Calculated properties

- Pd6CuIn in P4/mmm, Pt substituting for Pd (next to 2 Cu, 2 In and 8 Pd), 1 in 24: r²SCAN substitution energy E_sub -0.02 eV
- NbRu3 in I4/mmm, Ir_Ru (site 2 of 2), 1 out of 24: SevenNet-l3i5 (machine-learned potential) substitution energy E_sub -0.75 eV
- In3Au4Sb3Bi2 in Cm, Pb_Bi (next to 4 Au and 6 Sb), 1 out of 6: SOGGA11 (remark: doubtful: it includes the strain energy of another functional's geometry) substitution energy E_sub -0.12 eV
- RbInAs in C2/m, Ge substituting for In, 1 in 12: GGA-PBEsol (remark: doubtful) substitution energy E_sub 0.80 eV
- K2AgCuTe2 in P-6m2, Ba substituting for K, 1 in 8: GGA-PBEsol (remark: doubtful) substitution energy E_sub -0.42 eV
- Ni5Sn in R32, Zn_Ni (next to 9 Ni and 3 Sn), 1 out of 20: HSE06 (remark: doubtful: it includes the strain energy of another functional's geometry) substitution energy E_sub -1.34 eV
- CuZnGaSe3 in Cm, Cd_Zn, 1 out of 6: LDA (remark: doubtful: it includes the strain energy of another functional's geometry) substitution energy E_sub 0.43 eV
- ST12 Ge, Sn_Ge (site 1 of 2), 1 out of 48: GAM (remark: doubtful: it includes the strain energy of another functional's geometry) substitution energy E_sub 0.44 eV
- Ti3Nb3Ge4 in C2, Ga_Ge (site 2 of 3), 1 out of 12: HSE06 substitution energy E_sub 0.40 eV
- TaNb2Mo3 in Cmm2, vanadium at the Ta position, 1 out of 4: HSE06 (remark: doubtful: it includes the strain energy of another functional's geometry) substitution energy E_sub 0.11 eV
- Rh in Fm-3m, Ir substituting for Rh, 1 in 27: MACE-MPA-0 (machine-learned potential) substitution energy E_sub -0.06 eV
- orthorhombic LaTaO4, Pt_Ta, 1 out of 4: GGA-PBEsol substitution energy E_sub 9.43 eV
- Zr3CoSi3 in C2/m, Ta_Zr (7-fold site), 1 out of 18: OFR2 (remark: doubtful: it includes the strain energy of another functional's geometry) substitution energy E_sub 1.12 eV
- Ti3WAl2C2 in P3m1, Ag_Ti (site 2 of 3), 1 out of 12: BEEF-vdW (remark: doubtful: it includes the strain energy of another functional's geometry) substitution energy E_sub 4.01 eV
- Hf2Pt3Se5Te5 in Cm, Cl_Se (site 1 of 5), 1 out of 10: rVV10 (remark: doubtful: it relaxed to a cell whose proportions differ from the given one's by over 8%) substitution energy E_sub -0.06 eV
- PbSe2 in I4/mcm, P_Se, 1 out of 16: LDA (remark: doubtful) substitution energy E_sub 0.71 eV